DFT results

r²SCAN gives AlB2-type CrB2 [P6/mmm] (+3% biaxial strain in the (0001) plane, other dimensions held) (remark: doubtful; without LO-TO splitting) a highest zone-center phonon frequency of 779 cm⁻¹.
r²SCAN predicts that rhombohedral GdAgS2 [R-3m] (remark: without LO-TO splitting) has a highest zone-center phonon frequency of 273 cm⁻¹.
MACE-MPA-0 (machine-learned potential) predicts that Pd6Cu2B [Fm-3m] (remark: without LO-TO splitting) has a highest zone-center phonon frequency of 573 cm⁻¹.
PET-OMat-S (machine-learned potential) predicts that monoclinic Sc3Pt4Zn2 [C2/m] (remark: without LO-TO splitting) has a highest zone-center phonon frequency of 259 cm⁻¹.
r2SCAN+D3(BJ) gives C6H5ClN2 [P-1] (at 2 GPa) (remark: without LO-TO splitting) a highest zone-center phonon frequency of 3260 cm⁻¹.
PET-OMAD-S+D3(BJ) (machine-learned potential) predicts that rhombohedral ZnSb2Te [R3m] (remark: without LO-TO splitting) has a highest zone-center phonon frequency of 207 cm⁻¹.
PBEsol gives orthorhombic ordered Cd0.6Hg0.4Te [Imm2] (remark: without LO-TO splitting) a highest zone-center phonon frequency of 151 cm⁻¹.
MACE-MPA-0 (machine-learned potential) gives SrCuTe2 [Cmcm] (remark: without LO-TO splitting) a highest zone-center phonon frequency of 229 cm⁻¹.
PBEsol predicts that trigonal Ti2FeF9 [P-3m1] (remark: without LO-TO splitting) has a highest zone-center phonon frequency of 582 cm⁻¹.
PBEsol gives cubic Na3VTe4 [I-43m] (remark: without LO-TO splitting) a highest zone-center phonon frequency of 279 cm⁻¹.
PET-MAD-S 1.6+D3(BJ) (machine-learned potential) gives Al2NP [R3m] (remark: without LO-TO splitting) a highest zone-center phonon frequency of 685 cm⁻¹.
rVV10 gives monoclinic C14H8S6 [P21/c] (at a pressure of 1 GPa) (remark: without LO-TO splitting) a highest zone-center phonon frequency of 3198 cm⁻¹.
HISS predicts that tetragonal Mg3BeN2O [P4/mmm] (remark: without LO-TO splitting) has a highest zone-center phonon frequency of 1356 cm⁻¹.
HSE06 gives Nb2CSb MAX phase [P63/mmc] (remark: without LO-TO splitting) a highest zone-center phonon frequency of 615 cm⁻¹.
MACE-MPA-0 (machine-learned potential) gives trigonal HfNbInC [P-3m1] (remark: without LO-TO splitting) a highest zone-center phonon frequency of 521 cm⁻¹.
PBEsol gives cubic LiHfPtGa [F-43m] (remark: without LO-TO splitting) a highest zone-center phonon frequency of 396 cm⁻¹.
PBEsol gives monoclinic CaP4 [P21/c] (remark: without LO-TO splitting) a highest zone-center phonon frequency of 476 cm⁻¹.
rVV10 gives monoclinic HfWSe4 [P2/m] (remark: without LO-TO splitting) a highest zone-center phonon frequency of 234 cm⁻¹.
PBEsol gives hcp Ni [P63/mmc] (under biaxial strain of -3% in the (10-10) plane) (remark: without LO-TO splitting) a highest zone-center phonon frequency of 340 cm⁻¹.
MACE-MPA-0 (machine-learned potential) predicts that monoclinic AgZrPO5 [C2/c] (remark: without LO-TO splitting) has a highest zone-center phonon frequency of 1007 cm⁻¹.
PET-MAD-S 1.6 (machine-learned potential) gives tetragonal ZrAgGe2 [P4/nmm] (remark: without LO-TO splitting) a highest zone-center phonon frequency of 210 cm⁻¹.
MACE-MPA-0 (machine-learned potential) gives tetragonal La2AsBi [P4/mmm] (remark: without LO-TO splitting) a highest zone-center phonon frequency of 137 cm⁻¹.
SevenNet-0 (machine-learned potential) gives orthorhombic CoAgCu2 [Pmm2] (remark: without LO-TO splitting) a highest zone-center phonon frequency of 234 cm⁻¹.
r²SCAN gives V4Fe7RhSi4 [P-43m] (remark: doubtful; without LO-TO splitting) a highest zone-center phonon frequency of 378 cm⁻¹.
GFN1-xTB (tight binding) gives tetragonal ordered Sn0.5Si2.5N4 [I-4] (remark: without LO-TO splitting) a highest zone-center phonon frequency of 896 cm⁻¹.
PET-OMat-S (machine-learned potential) predicts that orthorhombic Ni5Al2In [Cmmm] (remark: without LO-TO splitting) has a highest zone-center phonon frequency of 310 cm⁻¹.
PBEsol predicts that tetragonal SmSnO [P4/nmm] (remark: without LO-TO splitting) has a highest zone-center phonon frequency of 455 cm⁻¹.
PET-OMat-S (machine-learned potential) predicts that tetragonal ordered Ba3Mg0.5Hg0.5 [I4/mmm] (remark: without LO-TO splitting) has a highest zone-center phonon frequency of 147 cm⁻¹.
PET-OMat-S (machine-learned potential) gives orthorhombic Ta3W2Ru3 [Imm2] (remark: without LO-TO splitting) a highest zone-center phonon frequency of 228 cm⁻¹.
SevenNet-l3i5 (machine-learned potential) predicts that orthorhombic B4NP2As [Pmm2] (remark: doubtful: it relaxed to a cell whose proportions differ from the given one's by over 8%; without LO-TO splitting) has a highest zone-center phonon frequency of 940 cm⁻¹.
PET-OMat-S (machine-learned potential) predicts that Al2Fe3Ge [R-3m] (remark: not the ground state; without LO-TO splitting) has a highest zone-center phonon frequency of 413 cm⁻¹.
r²SCAN predicts that tetragonal Ti8W [I4/mmm] (remark: without LO-TO splitting) has a highest zone-center phonon frequency of 251 cm⁻¹.